Crystal, Symmetry, Case, Functional, Remark, Result
reaction RuO(tmm)* → RuO* + tmm* on Ru(0001), -, tmm: trimethylenemethane, optB88-vdW//rev-vdW-DF2, this method puts whole depositions too far uphill, ΔrE for separately adsorbed species -0.12 eV
amorphous form of InGaZnO₄, -, "O atom (neighbours Ga at 1.80 Å (which has 4 O), Ga at 1.92 Å (5 O), In at 2.05 Å (6 O); 3.41 Å from the defect) at an O vacancy (charge +2; the missing O was bonded to 2 Ga and 1 Zn; nearest metals Ga at 2.3 Å, Zn at 2.6 Å, Ga at 3.0 Å, Ga at 3.4 Å and Zn at 3.4 Å)", LAK on r2SCAN geometries, such values missed their lab check; a learned potential made the glass, electric quadrupole coupling constant C_Q of the O-17 nucleus 4.12 MHz; EFG asymmetry parameter η 0.24
indium phosphide, "F4̄3m, cubic", "S_P at the ISF on the (111) plane, charge state +1, relative to its bulk site on the lower-energy side of the polar fault", PBEsol on rescaled r2SCAN geometries (VASP), not checked against measurements; uncertain by about 0.005 eV from the potential step across the fault, "site energy at 0.4 Å from the fault center toward the anion face (hexagonal stacking) 0.007 eV; E_site at d = 3.0 Å from the fault center (cation-face side, hexagonal layer) -0.006 eV"
HfO2, Pca21, "Si on Hf's site, charge +1, spin 1/2, about C1 symmetry, nucleus: Si with 6 O at 1.78 to 1.87 Å, part of the defect, 1.78 Å from the atom with the most spin", DD-PBE0 on HSE06 geometries, the electron may be partly the host's own; the isotropic part lacks core polarization, ²⁹Si Fermi contact term 31.2 MHz; anisotropic ²⁹Si hyperfine constant b (A∥ = a + 2b) -0.58 MHz
Ga(OH)(g) + e⁻ → Ga(g) + OH⁻(g), -, -, r2SCAN-D4//ωB97X-D3(BJ), not checked against measurements, 0 K thermochemical threshold energy 3.01 eV
gas-phase reaction MoBr → Mo + Br, -, -, PBE0-D3(BJ), -, "r(Mo-Br), leaving ligand, reactant geometry 2.434 Å; total Wiberg-Mayer bond index to the leaving ligand 0.93; relaxed force constant of the breaking bond 180 N/m; total Bader charge of the departing ligand in the reactant complex -0.58 e; electronic dissociation energy to frozen fragments 324 kJ/mol"
polar dissociation of an isolated SiBr₂I₂ molecule to SiBr₂I⁺ and I⁻ by electron impact, -, -, r2SCAN-D4//ωB97X-D3(BJ), not checked against measurements, 0 K thermochemical threshold energy 7.32 eV
O_i in a-In-Zn-O (In:Zn = 2:1), -, "site that at defect charge 0 hosts a peroxo group, with two O–In bonds of 2.17 and 2.18 Å from one O and two of 2.14 and 2.26 Å from the other", DFT-r2SCAN, "a learned potential made the glass; not checked against measurements, and a related check on crystals missed; a single hole may be bound too weakly; one site in one model", correlation energy U -0.20 eV